Simulation summary

RPBE gives H-segregated Ru(0001)/TaN(0001) coincidence interface, with TaN in the WC prototype and N-terminated (1 solute per 1.01 nm², 16:13 surface unit cell match, twist angle 13.9°, TaN strain 2.2% and 2.2%) (remark: the same calculation in r2SCAN missed its lab check; an idealized interface, with no sites tried inside the TaN; the fracture surfaces are metastable) a Rice-Wang change in the work of separation per solute atom (negative if embrittling) (solute on the Ru fracture surface) of -0.91 eV. DFT-PBEsol predicts that interstitial hydrogen at the (113) twin boundary in C54 TiSi2 (0.72 nm² of boundary area per solute atom, cell axes in order of increasing length a, b, c) (remark: not checked against measurements; the fracture surfaces are metastable) has a Rice-Wang change in the work of separation per solute atom (negative if embrittling) (solute left where the cleavage finds it) of -0.38 eV. RPBE gives interstitial oxygen at the Σ3 (112)[1-10] symmetric tilt GB in RhAl (CsCl structure type) (1 solute atom per 0.87 nm²) (remark: not checked against measurements) a Rice-Wang change in the work of separation per solute atom (negative if embrittling) (solute at its most stable site on either fracture surface) of -1.63 eV. RPBE predicts that P at the coincidence interface of Ru(0001) with Ti-terminated TiN(111) (one solute atom per 1.01 nm², matched at 16:13 surface cells, rotated by 13.9°, TiN strained by 0.3% and 0.3%) (remark: the same calculation in r2SCAN missed its lab check; an idealized interface, with no sites tried inside the TiN; the conductor would break within itself first) has a Rice-Wang change in the work of separation per solute atom (negative if embrittling) (solute on the TiN fracture surface) of -1.23 eV. DFT-PBEsol gives Ti solute atom at the [001] symmetric tilt Σ5 (310) grain boundary in face-centred cubic Cu (1 solute atom per 0.81 nm²) (remark: only its sign in r2SCAN was checked against measurements) a Rice-Wang change in the work of separation per solute atom (negative if embrittling) (solute left where the cleavage finds it) of 1.22 eV. RPBE predicts that Mg solute atom at a CSL interface of Cu(111) and Ru(0001) (1 solute per 0.72 nm², 13:12 surface unit cell match, twist angle 16.1°, Ru strain -2.7% and -2.7%) (remark: the same calculation in r2SCAN missed its lab check; an idealized interface, with no sites tried inside the Ru; the conductor would break within itself first) has a Rice-Wang change in the work of separation per solute atom (negative if embrittling) (solute on the Cu fracture surface) of -0.12 eV. DFT-r2SCAN predicts that substitutional Cl on the Ni sublattice at the Σ7 (321)/[-111] STGB in CsCl-type NiAl (1 solute atom per 0.92 nm²) (remark: not checked against measurements) has a Rice-Wang change in the work of separation per solute atom (negative if embrittling) (solute at its most stable site on either fracture surface) of -4.10 eV, a change in the work of separation per area (solute at its most stable site on either fracture surface) of -0.71 J/m² and a free-surface segregation energy from a substitutional site in bulk NiAl (negative if bound) (solute at its most stable site on either fracture surface) of -5.69 eV. DFT-PBEsol gives Nb located at the Σ5 (001) twist grain boundary of bcc Mo (1 solute atom per 0.99 nm²) (remark: only its sign in r2SCAN was checked against measurements) a Rice-Wang change in the work of separation per solute atom (negative if embrittling) (solute left where the cleavage finds it) of -0.03 eV. DFT-PBEsol predicts that interstitial H at the coincidence interface of B20 CoSi(001) with bcc Ta(110) (1 solute per 1.15 nm², 6:15 surface unit cell match, twist angle 1°, Ta strain 2.7% and -3.2%) (remark: the same calculation in r2SCAN missed its lab check; an idealized interface, with no sites tried inside the Ta; the interface was relaxed in a higher electronic state; the conductor would break within itself first) has a Rice-Wang change in the work of separation per solute atom (negative if embrittling) (solute on the Ta fracture surface) of -0.51 eV. DFT-PBEsol gives B substituting for Si at the (211) twin boundary in C11b MoSi2 (1 solute atom per 0.85 nm²) (remark: not checked against measurements) a Rice-Wang change in the work of separation per solute atom (negative if embrittling) (solute at its most stable site on either fracture surface) of 0.56 eV. DFT-PBEsol gives Co segregated at the Σ9 (114)[1-10] symmetric tilt grain boundary in bcc W (1 solute atom per 0.85 nm²) (remark: only its sign in r2SCAN was checked against measurements) a Rice-Wang change in the work of separation per solute atom (negative if embrittling) (solute left where the cleavage finds it) of 0.00 eV. r²SCAN+rVV10 predicts that P substituting for Sc at the coincidence interface of Al3Sc(111) with two sheets of graphene (one solute per 0.87 nm² of interface, 3:16 surface-cell match, rotation angle 30°, graphene under 1.8% and 1.8% in-plane strain) (remark: the same calculation in r2SCAN missed its lab check; an idealized interface, with no sites tried inside the graphene) has a Rice-Wang change in the work of separation per solute atom (negative if embrittling) (solute on the Al3Sc fracture surface) of -0.16 eV and a change in the work of separation per area (solute on the Al3Sc fracture surface) of -0.03 J/m². DFT-PBEsol gives P substituting for Si at the coincidence interface of Si-terminated CoSi2(111) with Ti(0001) (one solute atom per 0.86 nm², matched at 7:12 surface cells, rotated by 10.9°, Ti strained by -2.2% and -2.2%) (remark: the same calculation in r2SCAN missed its lab check; an idealized interface, with no sites tried inside the Ti; the partner has distorted; the fracture surfaces are metastable; the interface was relaxed in a higher electronic state; the conductor would break within itself first) a Rice-Wang change in the work of separation per solute atom (negative if embrittling) (solute on the Ti fracture surface) of 0.11 eV. RPBE gives Cl in place of Si at the Σ = 5 (210) symmetric tilt grain boundary (tilt axis [001]) in fluorite NiSi2 (1 solute atom per 1.30 nm²) (remark: not checked against measurements; the cut leaves faces that lie above the crystal's plain ones) a Rice-Wang change in the work of separation per solute atom (negative if embrittling) (solute at its most stable site on either fracture surface) of -2.70 eV. DFT-r2SCAN predicts that S-for-Si substitution at the β-Si3N4(0001)/Si-terminated CoSi2(111) CSL interface (1 solute per 0.49 nm², 4:1 surface unit cell match, twist angle 0°, Si3N4 strain -1.2% and -1.2%) (remark: this method missed its lab check; an idealized interface, with no sites tried inside the Si3N4; the fracture surfaces are metastable) has a Rice-Wang change in the work of separation per solute atom (negative if embrittling) (solute on the CoSi2 fracture surface) of -1.90 eV and a change in the work of separation per area (solute on the CoSi2 fracture surface) of -0.62 J/m². RPBE predicts that substitutional S on the Ru site at the RuAl(110)/Ti(0001) coincidence interface (1 solute per 1.26 nm², 10:18 surface unit cell match, twist angle 5.3°, Ti strain -2.2% and -4.2%) (remark: the same calculation in r2SCAN missed its lab check; an idealized interface, with no sites tried inside the Ti; the conductor would break within itself first) has a Rice-Wang change in the work of separation per solute atom (negative if embrittling) (solute on the Ti fracture surface) of -3.22 eV.